Computed values

rVV10 predicts that a vanadium substitutional on antimony in Sb2Se2Te (#166) (1 of 14 replaced) has a computed occupied-unoccupied gap of 0.000 eV.

HSE06 predicts that the N_O defect (3-fold site) in β-CoSO4 (1 of 32 replaced) (remark: not the ground state) has a computed occupied-unoccupied gap of 2.102 eV, a total spin moment ms of the cell of 25 μB and a maximum atom-resolved spin moment of 2.767 μB.

HSE06 predicts that ordered Cd0.5Zn0.5S0.625Te0.375 (#156) has a computed occupied-unoccupied gap of 0.630 eV.

optB86b-vdW gives CrAs2 (#34) a computed occupied-unoccupied gap of 0.048 eV.

r2SCAN+D3(BJ) gives Br substituting for Se in Hg3ZnS2Se2 (Pmm2) (1 in 8) a computed occupied-unoccupied gap of 0.000 eV.

r2SCAN gives the neutral V_As defect (site 7 of 8) in ordered In0.875Al0.125As (#160) (48-atom supercell) a computed occupied-unoccupied gap of 0.000 eV.

PBEsol predicts that Bi substituting for Te (site 1 of 2) in Cd2Hg2SeTe3 (Pmm2) (1 in 12) has a computed occupied-unoccupied gap of 0.000 eV.

RS-DDH gives the neutral V_Br defect in CsBeBr3 (#160) (35-atom supercell) a computed occupied-unoccupied gap of 3.781 eV, a total spin moment ms of the cell of 1 μB and a maximum atom-resolved spin moment of 0.166 μB.

M08-SO gives Na substituting for Mg in Mg3N2 (Ia-3) (1 in 24) a computed occupied-unoccupied gap of 3.181 eV, a total spin moment ms of the cell of 1 μB and a maximum atom-resolved spin moment of 0.512 μB.

HSE06 predicts that the Zn_In defect (5-fold site) in Mg3In2O6 (#160) (1 of 6 replaced) has a computed occupied-unoccupied gap of 1.637 eV, a total spin moment ms of the cell of 1 μB and a maximum atom-resolved spin moment of 0.652 μB.

N12-SX gives Cu2CdGeTe4 (I-42m) a computed occupied-unoccupied gap of 0.635 eV.

mBEEF predicts that Ag2HgSnSTe3 (#8) has a computed occupied-unoccupied gap of 0.088 eV.

PBEsol predicts that InGa4BP6 (#156) has a computed occupied-unoccupied gap of 0.168 eV.

HSE06 gives the neutral Fr_i defect in FrMnO6At (#149) (27-atom supercell) (remark: not the ground state) a computed occupied-unoccupied gap of 0.000 eV, a total spin moment ms of the cell of 8 μB and a maximum atom-resolved spin moment of 2.853 μB.

HISS gives the neutral W_Ga defect in WGa4 (#229) (25-atom supercell) (remark: doubtful: the moment doesn't fit the electron count, so bands are partly filled on this k-mesh) a computed occupied-unoccupied gap of 0.000 eV, a total spin moment ms of the cell of 3.25 μB and a maximum atom-resolved spin moment of 1.979 μB.

DD-r2SCANH predicts that the neutral V_Al defect in ScNiAlO4 (#74) (28-atom supercell) (remark: not the ground state; doubtful: the k-mesh, or the interpolation on it, may be too coarse) has a computed occupied-unoccupied gap of 0.528 eV.